Computed values

trigonal Ag2 Al1 Co1 [P3m1, No. 156], under 2.5 GPa pressure | BLYP (remark: doubtful) | mean magnitude of the group velocity on the Fermi surface: 4.007 10⁵ m/s
rhombohedral Br1 N1 Na1 Ti1 [R3m, No. 160] | optB86b-vdW | mean magnitude of the group velocity on the Fermi surface: 1.582 10⁵ m/s | highest spin moment of any atom: 0.806 Bohr magnetons
cubic Ca3 Pb1 [Pm-3m, No. 221], uniaxial strain ∥ [001]: -1.6% | DFT-PBE | mean magnitude of the group velocity on the Fermi surface: 2.505 10⁵ m/s | energy difference ΔE with respect to the unstrained lattice: 0.942 meV/atom | stress along the uniaxial loading direction (positive for tension): -0.662 GPa
AgGa [Pm-3m] | DFT-PBEsol (remark: doubtful) | mean magnitude of the group velocity on the Fermi surface: 11.35 10⁵ m/s
trigonal Cu2 Ir1 [P-3m1, No. 164], -4.5% (0001) biaxial strain | SCAN (remark: doubtful) | mean magnitude of the group velocity on the Fermi surface: 5.524 10⁵ m/s
hexagonal Hf1 N1 [P63/mmc, No. 194] | DFT (LDA) (remark: doubtful) | mean magnitude of the group velocity on the Fermi surface: 5.039 10⁵ m/s
rhombohedral Cd1 Co1 O2 [R-3m, No. 166], (0001)-plane biaxial strain: +3.6%, cell clamped out of plane | DFT-PBEsol | mean magnitude of the group velocity on the Fermi surface: 0.784 10⁵ m/s | electron spin polarization in an energy window around EF: -98.33 % | highest spin moment of any atom: 2.537 Bohr magnetons
tetragonal Mo1 N2 Ti1 [P4/mmm, No. 123] | PBEsol+SOC | mean magnitude of the group velocity on the Fermi surface: 5.546 10⁵ m/s
trigonal Bi1 I1 Pd1 Pt1 [P3m1, No. 156] | DFT-PBE (remark: doubtful) | mean magnitude of the group velocity on the Fermi surface: 4.906 10⁵ m/s
rock-salt AgF [Fm-3m, No. 225] | PW91+SOC | mean magnitude of the group velocity on the Fermi surface: 2.094 10⁵ m/s
L12 Ag3In, under 5 GPa pressure | DFT (LDA) | mean magnitude of the group velocity on the Fermi surface: 12.52 10⁵ m/s
NiCoO2 [R-3m], +2.25% biaxial strain in the (0001) plane, other dimensions held | DFT-PBEsol | mean magnitude of the group velocity on the Fermi surface: 2.192 10⁵ m/s | energy difference ΔE with respect to the unstrained lattice: 11.27 meV/atom | avg. in-plane stress (+ = tension): 8.599 GPa